DFT results

DFT (r2SCAN) run on tetragonal Sn2Rh2SrBa (space group P4mm) finished: DOS at the Fermi level (SOC included) = 0.93 per eV per atom
r2SCAN+rVV10 run on rhombohedral Y3CaSr4Te8 (space group R-3m) finished: DOS at the Fermi level (SOC included) = 0.40 per eV per atom
DFT (r2SCAN) run on tetragonal PdIr4Ta5 (space group P4/mmm) finished: DOS at the Fermi level (SOC included) = 0.71 per eV per atom
r2SCAN+rVV10 run on monoclinic Sc4CI2Br3 (space group C2/m) finished: DOS at the Fermi level (SOC included) = 0.44 per eV per atom
DFT (r2SCAN) run on trigonal SnGaLa (space group P3m1) finished: DOS at the Fermi level (SOC included) = 0.03 per eV per atom
DFT (r2SCAN) run on HfTi3Fe4 (space group P4/mmm) finished: DOS at the Fermi level (SOC included) = 0.18 per eV per atom, spin-orbit-corrected cohesive energy E_coh = 4.97 eV/atom
DFT (r2SCAN) run on Sr2Pd4AlSn3 (space group P-4m2) finished: DOS at the Fermi level (SOC included) = 0.53 per eV per atom
r2SCAN+rVV10 run on tetragonal IrNiBa2Si2 (space group P-4m2) finished: DOS at the Fermi level (SOC included) = 0.44 per eV per atom
r2SCAN+rVV10 run on Rb8PaO6 (space group R-3) finished: DOS at the Fermi level (SOC included) = 0.12 per eV per atom
DFT (r2SCAN) run on orthorhombic BiCu5Pd6 (space group Cmmm) finished: DOS at the Fermi level (SOC included) = 0.31 per eV per atom
DFT (r2SCAN) run on monoclinic NbHfLaN3 (space group P21/m) finished: DOS at the Fermi level (SOC included) = 0.31 per eV per atom, spin-orbit-corrected cohesive energy E_coh = 6.70 eV/atom
DFT (r2SCAN) run on orthorhombic Pt2HfSc (space group Cmcm) finished: DOS at the Fermi level (SOC included) = 0.48 per eV per atom, spin-orbit-corrected cohesive energy E_coh = 6.31 eV/atom
DFT (r2SCAN) run on YBi2O4Te (space group P4/mmm) finished: DOS at the Fermi level (SOC included) = 0.13 per eV per atom
DFT (r2SCAN) run on hexagonal AlNbPt2 (space group P63/mmc) finished: DOS at the Fermi level (SOC included) = 0.41 per eV per atom, spin-orbit-corrected cohesive energy E_coh = 5.91 eV/atom
DFT (r2SCAN) run on Hf5MoRu4 (space group P4/mmm) finished: DOS at the Fermi level (SOC included) = 0.42 per eV per atom
DFT (r2SCAN) run on trigonal Bi2PmLi3 (space group P-3m1) finished: DOS at the Fermi level (SOC included) = 0.08 per eV per atom
DFT (r2SCAN) run on MgRhIrSi (space group F-43m) finished: DOS at the Fermi level (SOC included) = 0.33 per eV per atom, spin-orbit-corrected cohesive energy E_coh = 5.18 eV/atom
DFT (r2SCAN) run on triclinic PtRh7Cr4 (space group P-1) finished: DOS at the Fermi level (SOC included) = 0.85 per eV per atom, spin-orbit-corrected cohesive energy E_coh = 4.78 eV/atom
r2SCAN+rVV10 run on Tl3PuBr2Cl6 (space group C2/m) finished: DOS at the Fermi level (SOC included) = 0.58 per eV per atom
DFT (r2SCAN) run on Hf2Zr4In3C3 (space group C2/c) finished: DOS at the Fermi level (SOC included) = 0.25 per eV per atom
DFT (r2SCAN) run on monoclinic Zn2Pt2Y (space group P21/m) finished: DOS at the Fermi level (SOC included) = 0.39 per eV per atom, spin-orbit-corrected cohesive energy E_coh = 4.29 eV/atom
DFT (r2SCAN) run on trigonal Sn2Cu2HfSc (space group P3m1) finished: DOS at the Fermi level (SOC included) = 0.38 per eV per atom
DFT (r2SCAN) run on tetragonal Pt5TaTi4 (space group P4/mmm) finished: DOS at the Fermi level (SOC included) = 0.57 per eV per atom, spin-orbit-corrected cohesive energy E_coh = 6.11 eV/atom
DFT (r2SCAN) run on tetragonal IrRh3Ti4 (space group P4/mmm) finished: DOS at the Fermi level (SOC included) = 1.13 per eV per atom, spin-orbit-corrected cohesive energy E_coh = 5.92 eV/atom
DFT (r2SCAN) run on hexagonal IrTc3 (space group P63/mmc) finished: DOS at the Fermi level (SOC included) = 0.90 per eV per atom
DFT (r2SCAN) run on Ti4C2SbTe (space group P-6m2) finished: DOS at the Fermi level (SOC included) = 0.52 per eV per atom
r2SCAN+U+rVV10 run on trigonal Mn2TlK3Br9 (space group P-3m1) finished: DOS at the Fermi level (SOC included) = 0.12 per eV per atom
r2SCAN+rVV10 run on tetragonal RhRb4SbBr12 (space group P4/mmm) finished: DOS at the Fermi level (SOC included) = 0.29 per eV per atom
DFT (r2SCAN) run on orthorhombic ordered Hf0.2Zr0.8 (space group Imma) finished: DOS at the Fermi level (SOC included) = 1.05 per eV per atom, spin-orbit-corrected cohesive energy E_coh = 5.64 eV/atom
DFT (r2SCAN) run on CrPd2Pt8 (space group C2/m) finished: DOS at the Fermi level (SOC included) = 1.28 per eV per atom
DFT (r2SCAN) run on triclinic Ta7P16O56 (space group P-1) finished: DOS at the Fermi level (SOC included) = 0.10 per eV per atom, spin-orbit-corrected cohesive energy E_coh = 5.85 eV/atom
r2SCAN+rVV10 run on AuBi2Sb2 (space group C2/m) finished: DOS at the Fermi level (SOC included) = 0.48 per eV per atom